Simulation summary

formula & symmetry & method & remark & enthalpy of mixing ΔH_mix with respect to pure Fm-3m iridium and Fm-3m cobalt [meV per atom] \\
\hline
CoIr & P4/mmm & DFT (LDA) & doubtful: the cell and its end members may not have kept one structure & 0.907 \\
cubic Co3Ir & Pm-3m & DFT-r2SCAN & doubtful: it includes the strain energy of another functional's geometry & 60.51 \\